Compound & Symmetry & System & Functional & Remark & ⁵³Cr isotropic hyperfine parameter a [MHz] & Anisotropic hyperfine constant b of ⁵³Cr (A∥ = a + 2b) [MHz] \\
\hline
3C-SiC & F-43m & Cr on Si's site, 3C polytype, charge +1, spin 1/2, about D2d symmetry, nucleus: Cr with 4 C at 1.89 to 1.90 Å, part of the defect and with the most spin & DD-PBE0 on HSE06 geometries & transition-metal guests' couplings missed their lab check; the orbital term is left out, and may be large & 16.7 & 22.5 \\
wurtzite AlN & P63mc & Cr on Al's site, charge -2, spin 5/2, about C3v symmetry, nucleus: Cr with 4 N at 2.13 to 2.15 Å, part of the defect and with the most spin & HSE06 & transition-metal guests' couplings missed their lab check; the orbital term is left out, and may be large & 19.6 & -0.13 \\